Computed values

| compound | space group | case | method | remark | result |
|---|---|---|---|---|---|
| AlN (aluminum nitride) | P6₃mc | B4 structure, fully relaxed (pure) shear in the (101̄0)[0001] system | r²SCAN | this method missed its lab check; in r2SCAN an instability sets in before the peak | ideal shear strength (first maximum of the true stress) 30.5 GPa; ratio of ideal shear strength to shear modulus 0.246 |
| TaN (tantalum mononitride) | P6̄m2 | WC-type, (112̄2)[1̄1̄23] shear, other stress components relaxed | RPBE | the same calculation in r2SCAN missed its lab check | ideal shear strength (first maximum of the true stress) 65.2 GPa |
| Ru | P63/mmc | under a constant hydrostatic pressure of 8 GPa, in shear on (0001) along [1-100], other stresses relaxed, stress and strain counted from the hydrostatic state | r²SCAN | not checked against measurements | ideal shear strength (first maximum of the true stress) 19.2 GPa; engineering shear strain at peak shear stress 12.2 % |
| Ag (elemental silver) | Fm3̄m | under (001)[100] shear, all other stress components relaxed | GGA-PBEsol | the same calculation in r2SCAN missed its lab check | ideal shear strength (first maximum of the true stress) 3.67 GPa |